Calculated properties

[DFT-r2SCAN] BaSrCuSi3 [Fmmm]: formation enthalpy = -0.5 eV/atom
[DFT-r2SCAN] AlCoIrMn [#216]: formation enthalpy = -0.6 eV/atom
[r²SCAN+rVV10] C₆H₆N₄S₄ [#15]: formation enthalpy = 0.1 eV/atom
[DFT-r2SCAN] BiSn₃V₁₂ [#47]: formation enthalpy = -0.1 eV/atom
[DFT-r2SCAN] Li2PaTaO6 [P21/c]: formation enthalpy = -3.1 eV/atom
[DFT-r2SCAN] Ag3In2Ga [Cmcm]: formation enthalpy = 0.0 eV/atom
[r²SCAN+rVV10] Ba₃PuTe₄ [#65]: formation enthalpy = -1.9 eV/atom
[DFT-r2SCAN] Ge₂Y₂Zn [#127]: formation enthalpy = -0.8 eV/atom